Computed values

| formula | symmetry | system | method | total magnetic moment per atom [μ_B/atom] | measured |
|---|---|---|---|---|---|
| Fe2O3 (ferric oxide) | Ia-3 | - | r2SCAN | 2.00 | Fe2O3 (maghemite): saturation moment per atom = 0.472 μB (powder) |
| Fe3Pd3Pt2Ni2 | Pm | - | PBEsol | 1.17 | - |
| KCoF3 | P4/mmm | +1.5% uniaxial strain along [001] | HSE06 | 0.00 | - |
| Co2Pd3Fe | Pmm2 | -1.5% strain along the [001] axis, no transverse cell relaxation | AM05 | 1.23 | - |